The (0 0 1) surface of IrSi (iridium monosilicide) (space group P2₁3) (t_film = 7.1 Å) was studied in PET-MAD-S 1.6 (machine-learned potential), where its specific surface energy equals 1.4 J m-2.
Within PBEsol, the (10-10) surface of Pd3PtTe4 (space group P-3m1) (3.6 Å film) is found to have a specific surface energy of 0.5 J m-2.